bare Ni(111) substrate, ordered monolayer of the phosphonic acid C11H23O3P (R-PO(OH)2 → RPO3H* + ½ H2, R = undec-10-enyl), 4.81 molecules/nm², 1 per cell; BEEF-vdW on rev-vdW-DF2 geometries (remark: not checked against measurements; uncertain by about 0.2 μB); change in the ferromagnetic slab's spin moment on coating 0.2 μB per molecule